{"formula": "Th₂SiP", "sg": "R-3m, rhombohedral", "case": "wavelength: 633, thickness: 10", "xc": "DFT (PBEsol)", "yellowness b*": -1, "chroma C*": 2, "share of sunlight that a flat surface absorbs [%]": 54, "transmittance of daylight through a film 10 nm thick [%]": 30, "width of the hyperbolic range of photon energy [eV]": 0.00, "contrast of the reflectance between polarisations at 633 nm [points]": 6}
{"formula": "NaLiBa₂Sb₂", "sg": "Pmma, orthorhombic", "xc": "HSE06 hybrid DFT", "theoretical band gap [eV]": 0.9}
{"formula": "Dy₂Ni₂Sn", "sg": "Immm, orthorhombic", "xc": "r2SCAN meta-GGA", "remark": "4f moments left out", "magnetic moment [μB/atom]": 0.0}
{"formula": "NiSiTe", "sg": "F-43m", "xc": "r2SCAN meta-GGA", "theoretical band gap [eV]": 0.0}
{"formula": "Li₃Cu", "sg": "Pm-3m, cubic", "xc": "anisotropic Eliashberg theory in PBEsol", "superconducting temperature by anisotropic Eliashberg theory [K]": 0.4}
{"formula": "alpha-antimony(III) bromide", "xc": "r2SCAN+D3", "hole mass in the heaviest direction [mₑ]": 5.378, "holes' distance to the next band at their edge [eV]": 0.05, "ratio of the heavier carrier's mean mass to the lighter one's": 3.09, "mean mass of the heavier carrier [mₑ]": 2.48}
{"formula": "LuBi₂ReO₈", "sg": "C2, monoclinic", "xc": "r2SCAN meta-GGA", "density [g/cm³]": 5.92, "cohesive energy [eV/atom]": 5.18}
{"formula": "BaLuTe2", "sg": "R-3m", "xc": "r2SCAN meta-GGA", "resistivity at 300 K [μΩ cm]": 27}
{"formula": "PbSnS₂", "sg": "Pmc2₁, orthorhombic", "xc": "r2SCAN+rVV10", "lowest optical vibration [cm⁻¹]": 29, "highest vibration at Γ, with the longitudinal shift [cm⁻¹]": 297}
{"formula": "TlSr₂AsTe₄", "sg": "Cm, monoclinic", "xc": "HSE06 hybrid DFT", "theoretical band gap [eV]": 1.3}
{"formula": "BaBiO2Cl", "sg": "Cmcm", "xc": "PET-OMAD, Reuss's bound at 300 K (on a structure that the potential relaxed and DFT didn't)", "Reuss bulk modulus at 300 K by a learned potential [GPa]": 31}
{"formula": "ZrOsBe", "sg": "Pnma, orthorhombic", "xc": "DFT (PBEsol)", "formation energy [eV/atom]": -0.4}